Computed values

triclinic CuLa2SiN4 (space group P-1) | r²SCAN | density: 5.88 g cm⁻³ | energy relative to competing phases: 131 meV/atom | cohesive energy Ec: 5.57 eV/atom | electronic density of states at the Fermi level N(EF): 0.08 per eV per atom
orthorhombic MgSi5 (space group Cmcm) | r²SCAN | computed min. direct gap: 0.51 eV
Zr2Nb6Mn9Be2 (space group P-6m2), (10-11) surface | r²SCAN | surface energy γ: 2.18 J m⁻²
cubic HfPdBa2O6 (space group Fm-3m) | r²SCAN | heat of formation: -2.65 eV/atom